* bare monoclinic ZrO2(-111), C atom (bonded to 3 F and C) of intact adsorbed CF3COOH, coverage 0.75 per nm²: HSE06 ΔSCF on r2SCAN+rVV10 geometries (remark: its lab check passed, but had no case like this; at best metastable, as a reacted form is lower; a bond of the surface opens) C 1s binding energy (referenced to the vacuum level of the adsorbate-free surface, calibrated to one measured line) 297.14 eV
* Si(100)-(2×1):Cl with Cl–Si–Si–Cl dimers, C atom (in C4H11O3P; bonded to 2 H and 2 C; C-C 1.53 Å) of reacted BuPO3H2 (bonded to the surface, from which Cl came loose), coverage 0.42 per nm²: r2SCAN ΔSCF on r2SCAN+rVV10 geometries (remark: its lab check passed, but had no case like this; other products may be lower) C 1s binding energy (referenced to the vacuum level of the adsorbate-free surface, calibrated to one measured line) 290.68 eV
* a-Al2O3 functionalized with OH at 7.2 groups/nm², C atom (bonded to 3 H and N; one of 4 alike) of intact adsorbed Zr(NEtMe)4, coverage 0.45 per nm²: HSE06 ΔSCF on r2SCAN+rVV10 geometries (remark: its lab check passed, but had no case like this; one small patch, and a learned potential made the glass; the surface is metastable, as it has a lower form; at best metastable, as a reacted form is lower; a bond of the surface opens) C 1s binding energy (referenced to the vacuum level of the adsorbate-free surface, calibrated to one measured line) 290.56 eV
* O-terminated TiN(111) (1 ML of O on the sites of the next N layer, with H on one third of the O atoms), C atom (in CHF2; bonded to H and 2 F, and to O of the surface) of reacted CF2 (turned into CHF2 (with H from the slab, on O)), coverage 1.08 per nm²: PBEsol ΔSCF on r2SCAN+rVV10 geometries (remark: its lab check passed, but had no case like this; an idealized termination; other products may be lower) C 1s core-level binding energy relative to EF (calibrated against one experimental peak) 291.16 eV
* (0001)-oriented wurtzite-phase ZnO, surface-hydroxylated to 5.6 bridging OH groups/nm², C atom (in C4H9O; bonded to O and 3 C) of the adsorbed product of the step OH* + tBuOH → OtBu* + H2O, coverage 0.92 per nm²: r2SCAN ΔSCF on r2SCAN+rVV10 geometries (remark: the slab has an unscreened polarization field; the slab's own field lowers the top's lines by roughly 0.2 eV against the substrate's; the product may have lower forms) C 1s binding energy (referenced to the vacuum level of the adsorbate-free surface, calibrated to one measured line) 289.98 eV
* clean Ta(110), C atom (in C8H13Pt; bonded to 3 H and Pt) of reacted Pt(MeCp)Me3 (split into C8H13Pt (on Ta) and CH3 (on Ta)), coverage 0.81 per nm²: PBEsol ΔSCF on r2SCAN+rVV10 geometries (remark: its lab check passed, but had no case like this; other products may be lower) C 1s core-level binding energy relative to EF (calibrated against one experimental peak) 283.44 eV
* α-cristobalite SiO2(101) with 2.4 OSiMe3 and 2.4 OH per nm², C atom (in a molecule with no bond to the surface; bonded to 3 H and N; one of 4 alike) of intact adsorbed Mo(NtBu)2(NMe2)2, coverage 0.61 per nm²: PBEsol ΔSCF on r2SCAN+rVV10 geometries (remark: its lab check passed, but had no case like this; one of several forms of this termination) C 1s binding energy (referenced to the vacuum level of the adsorbate-free surface, calibrated to one measured line) 289.85 eV
* bare Cu(100), C atom (in C5MoO5; bonded to O and Mo, and to Cu of the surface; one of 4 alike) of reacted Mo(CO)6 (split into C5MoO5 (on Cu) and CO (on Cu)), coverage 0.99 per nm²: r2SCAN ΔSCF on r2SCAN+rVV10 geometries (remark: its lab check passed, but had no case like this; other products may be lower) C 1s core-level binding energy relative to EF (calibrated against one experimental peak) 285.97 eV
* clean Mo(110), C atom (bonded to 3 H and C; C-C 1.52 Å) of intact adsorbed Ru(EtCp)2, coverage 0.89 per nm²: r2SCAN ΔSCF on r2SCAN+rVV10 geometries (remark: its lab check passed, but had no case like this; partly dissociated, with a bond stretched by over 18%) C 1s core-level binding energy relative to EF (calibrated against one experimental peak) 284.97 eV
* amorphous HfO2 with 6.7 OH per nm², C atom (bonded to 3 H and N) of intact adsorbed HNEtMe, coverage 0.84 per nm²: PBEsol ΔSCF on r2SCAN+rVV10 geometries (remark: its lab check passed, but had no case like this; one small patch, and a learned potential made the glass) C 1s binding energy (referenced to the vacuum level of the adsorbate-free surface, calibrated to one measured line) 290.34 eV
* (2×2)-O_fcc/Pt(111) at θ_O = 0.25, C atom (in C5H4N; bonded to H and 2 C; 3.1 Å above the adsorbate-free surface's top heavy atom; one of 2 alike) of reacted pyridine (split into C5H4N (on O and Pt) and H (on Pt)), coverage 0.94 per nm²: PBEsol ΔSCF on r2SCAN+rVV10 geometries (remark: its lab check passed, but had no case like this; other products may be lower) C 1s core-level binding energy relative to EF (calibrated against one experimental peak) 283.90 eV
* bare Rh(111), C atom (bonded to H, 2 C and Co, and to Rh of the surface) of intact adsorbed CoCp2, coverage 1.01 per nm²: r2SCAN ΔSCF on r2SCAN+rVV10 geometries (remark: its lab check passed, but had no case like this; partly dissociated, with a bond stretched by over 18%; includes a rearrangement of the slab) C 1s core-level binding energy relative to EF (calibrated against one experimental peak) 284.37 eV